Simulation summary

The Be_Si-P_C associate in 4H-silicon carbide in No. 186 (4H polytype, charge 0, spin 1/2, on the hexagonal site of Si and the quasi-cubic site of C, about C1 symmetry, nucleus: C with 1 Be at 1.81 Å and 3 Si at 1.85 to 1.86 Å, 3.0 Å from the atom with the most spin) was studied in PBEsol on HSE06 geometries, where its ¹³C Fermi contact term a equals 3.55 MHz, its anisotropic ¹³C HFC A_aniso (A∥ = A_iso + 2A_aniso) equals 5.41 MHz and its net spin within the atom's Voronoi cell equals 0.052 electrons.